Simulation summary

[r2SCAN+rVV10] FeVSe2 (space group P-4m2): N(E_F) = 0.41 per eV per atom
[r²SCAN] SrNi2Cu (space group No. 166): N(E_F) = 0.73 per eV per atom
[r²SCAN] La4Ge5Si2 (space group No. 10): N(E_F) = 0.40 per eV per atom
[r²SCAN] LaNiAl4 (space group Cmcm): N(E_F) = 0.33 per eV per atom
[r²SCAN] ZrNi6Ga6 (space group Immm): N(E_F) = 0.54 per eV per atom
[r2SCAN+rVV10] La6ScTe8 (space group No. 148): N(E_F) = 0.40 per eV per atom
[r²SCAN] MnIr3 (space group Pmm2): N(E_F) = 0.70 per eV per atom
[r²SCAN] Zr2CoZn3 (space group No. 166): N(E_F) = 0.44 per eV per atom
[r²SCAN] CaCr2P2 (space group I4/mmm): N(E_F) = 0.43 per eV per atom
[r²SCAN] Ca2IrAuN (space group No. 123): N(E_F) = 0.34 per eV per atom
[r²SCAN] Sc3Ru2Ir (space group P-3m1): N(E_F) = 0.48 per eV per atom
[r²SCAN] Y3V2N6 (space group I4/mmm): N(E_F) = 0.21 per eV per atom
[r²SCAN] MgIr2Ga (space group No. 123): N(E_F) = 0.24 per eV per atom
[r²SCAN] Zr4Ti3 (space group No. 176): N(E_F) = 0.99 per eV per atom
[r²SCAN] LaYNi2B2N2 (space group No. 99): N(E_F) = 0.41 per eV per atom
[r²SCAN] Ca2IrSi3 (space group No. 69): N(E_F) = 0.47 per eV per atom
[r²SCAN] Ca3Ir2Al2 (space group No. 57): N(E_F) = 0.42 per eV per atom
[r²SCAN] Y2SnGe2 (space group No. 65): N(E_F) = 0.46 per eV per atom
[r²SCAN] MgNb4Se8 (space group No. 12): N(E_F) = 0.040 per eV per atom
[r²SCAN] Sr2Mg2In3 (space group No. 63): N(E_F) = 0.56 per eV per atom
[r2SCAN+U] BiFePtO6 (space group P-31c): N(E_F) = 0.072 per eV per atom
[r²SCAN] Nb3Mn2Ga3 (space group Immm): N(E_F) = 0.51 per eV per atom
[r²SCAN] CuIn3Ga3Ge2 (space group No. 189): N(E_F) = 0.37 per eV per atom
[r²SCAN] LaNiIn2 (space group No. 63): N(E_F) = 0.62 per eV per atom
[r²SCAN] Remeika phase Tb3Co4Sn13: N(E_F) = 0.35 per eV per atom
[r²SCAN] NbPdCu2 (space group No. 59): N(E_F) = 0.55 per eV per atom
[r²SCAN] La2Zn3In2 (space group No. 12): N(E_F) = 0.50 per eV per atom
[r²SCAN] LaNiAg2 (space group No. 63): N(E_F) = 0.49 per eV per atom
[r²SCAN] Mg5Bi (space group No. 155): N(E_F) = 0.50 per eV per atom
[r2SCAN+rVV10] Tl3BiPo (space group No. 11): N(E_F) = 0.077 per eV per atom
[r²SCAN] La3Ni2Ge3 (space group No. 63): N(E_F) = 0.46 per eV per atom
[r2SCAN+rVV10] Ba4RhCu (space group No. 10): N(E_F) = 0.51 per eV per atom